ordered Hf0.5Zr0.5C (space group R-3m, #166), +1% (0001) biaxial strain; DFT-PBE; mean density of states in a window of roughly ±0.2 eV centred on E_F: 0.144 states/eV per atom; E(ε) − E(0): 4.047 meV per atom; mean in-plane stress σ_∥ (positive = tensile): 5.024 GPa
TiHfCN (space group R3m), +1.2% uniaxial strain along [1-100]; DFT-PBEsol; mean density of states in a window of roughly ±0.2 eV centred on E_F: 0.306 states/eV per atom; mean magnitude of the group velocity on the Fermi surface: 6.447 10⁵ m/s
MoReS3Se (space group P3m1), +1.5% biaxial strain in the (0001) plane; DFT (LDA); mean density of states in a window of roughly ±0.2 eV centred on E_F: 0.479 states/eV per atom
A15 Nb3Au; DFT-r2SCAN; mean density of states in a window of roughly ±0.2 eV centred on E_F: 1.424 states/eV per atom
ordered NiS0.5Se0.5 (space group P-6m2, #187); PBE+SOC; mean density of states in a window of roughly ±0.2 eV centred on E_F: 0.625 states/eV per atom; mean magnitude of the group velocity on the Fermi surface: 3.758 10⁵ m/s
MoWO5 (space group I4mm, #107); DFT-PBEsol; mean density of states in a window of roughly ±0.2 eV centred on E_F: 0.395 states/eV per atom
AgLi5AlSn (space group R3m, #160), uniaxial strain ∥ [0001]: -2.4%, transverse dimensions constant; revPBE+D3(BJ); mean density of states in a window of roughly ±0.2 eV centred on E_F: 0.310 states/eV per atom
fluorite-type CoSi2 (space group Fm-3m); DFT (LDA); mean density of states in a window of roughly ±0.2 eV centred on E_F: 0.330 states/eV per atom; mean magnitude of the group velocity on the Fermi surface: 7.756 10⁵ m/s; isotropic shear modulus μ (Hill approximation): 76.75 GPa; Hill Young's modulus E_H: 204.4 GPa; elastic modulus C11: 274.5 GPa; elastic modulus C12: 166.6 GPa; vs measured: Young's modulus = 160 GPa, C11 = 225 GPa (single crystal, 298 K, ultrasonic), C12 = 138 GPa (single crystal, 298 K, ultrasonic)
CdSnAs2 (cadmium tin arsenide) (space group R-3m, #166); DFT-PBEsol; mean density of states in a window of roughly ±0.2 eV centred on E_F: 0.546 states/eV per atom; mean magnitude of the group velocity on the Fermi surface: 7.867 10⁵ m/s; isotropic shear modulus μ (Hill approximation): 29.12 GPa; Hill Young's modulus E_H: 77.14 GPa; E − E(I-42d): 77.70 meV per atom; Poisson's ratio from the Hill-averaged bulk and shear moduli: 0.325; vs measured: CdSnAs2 (I-42d): Young's modulus = 75 GPa
Ga2NP (space group R3m); DFT-PBEsol; mean density of states in a window of roughly ±0.2 eV centred on E_F: 0.080 states/eV per atom
KTi2CP (space group P4mm, #99), -1.5% (110) biaxial strain; DFT-PBE (remark: doubtful); mean density of states in a window of roughly ±0.2 eV centred on E_F: 0.311 states/eV per atom
CoCu (space group P-6m2, #187), under uniaxial strain of +1% in the [11-20] direction; DFT (LDA); mean density of states in a window of roughly ±0.2 eV centred on E_F: 1.037 states/eV per atom; mean magnitude of the group velocity on the Fermi surface: 3.137 10⁵ m/s; degree of spin polarisation around E_F: -68.00 %; largest on-site spin moment: 1.550 μ_B; E(ε) − E(0): 0.803 meV per atom; tension-positive uniaxial stress: 2.083 GPa
Ta2CO (space group P-6m2, #187), at 15 GPa; LAK; mean density of states in a window of roughly ±0.2 eV centred on E_F: 0.030 states/eV per atom
Fe2PtNi5 (space group P4/mmm, #123); revPBE; mean density of states in a window of roughly ±0.2 eV centred on E_F: 0.761 states/eV per atom; degree of spin polarisation around E_F: -59.74 %; largest on-site spin moment: 2.970 μ_B
HfSnSe4, sheet; DFT-PBEsol; mean density of states in a window of roughly ±0.2 eV centred on E_F: 0.189 states/eV per atom
WPI (space group P-6m2, #187), same cell size and shape as WPBr; DFT (LDA); mean density of states in a window of roughly ±0.2 eV centred on E_F: 0.557 states/eV per atom
ordered Na0.5Li0.5FeP (space group P4mm, #99), +1% (001) biaxial strain, out-of-plane dimension fixed; DFT-PBEsol; mean density of states in a window of roughly ±0.2 eV centred on E_F: 0.434 states/eV per atom; E(ε) − E(0): 1.824 meV per atom; mean in-plane stress σ_∥ (positive = tensile): 2.043 GPa
Ca2Pd2Ge (space group Fdd2, #43), +0.5% (100) biaxial strain; DFT-PBE; mean density of states in a window of roughly ±0.2 eV centred on E_F: 0.331 states/eV per atom
HfNbW2Si4 (space group Pmm2, #25); DFT-PBE; mean density of states in a window of roughly ±0.2 eV centred on E_F: 0.404 states/eV per atom
TiNiGeSi (space group Pm, #6), +0.8% (001) biaxial strain; DFT-PBE; mean density of states in a window of roughly ±0.2 eV centred on E_F: 0.612 states/eV per atom; E(ε) − E(0): 0.957 meV per atom; mean in-plane stress σ_∥ (positive = tensile): 1.304 GPa
HfNb2CrC4 (space group R3m, #160); LAK (remark: doubtful: the run may have ended in a false, metastable or unconverged electronic or spin state); mean density of states in a window of roughly ±0.2 eV centred on E_F: 0.611 states/eV per atom; degree of spin polarisation around E_F: -5.94 %; largest on-site spin moment: 0.265 μ_B
NbWCAs (space group Pmma, #51); SCAN; mean density of states in a window of roughly ±0.2 eV centred on E_F: 0.506 states/eV per atom
Ag3Pt (space group Pm-3m), +0.75% biaxial strain in the (001) plane; PW91; mean density of states in a window of roughly ±0.2 eV centred on E_F: 0.280 states/eV per atom; mean magnitude of the group velocity on the Fermi surface: 8.634 10⁵ m/s; E(ε) − E(0): 0.288 meV per atom; mean in-plane stress σ_∥ (positive = tensile): 0.493 GPa
ordered HfSe0.5Te1.5 (space group Pm, #6); PW91 (remark: doubtful); mean density of states in a window of roughly ±0.2 eV centred on E_F: 0.146 states/eV per atom